Q: What does a calculation of effective masses (r²SCAN on HSE06's structure, without spin-orbit coupling) give for Ca2O4Ti (Pbam) (remark: or more)?
A: The heaviest principal electron mass is 50 m_e.